Calculated properties

Ag2CuAsTe4 in I-4, tetragonal, +2% biaxial strain in the (110) plane by r2SCAN (remark: without LO-TO splitting) -> highest zone-center phonon frequency 189 cm-1
Hg5ZnSe2Te4 in P3m1 by Stillinger-Weber (force field) -> bulk modulus 47 GPa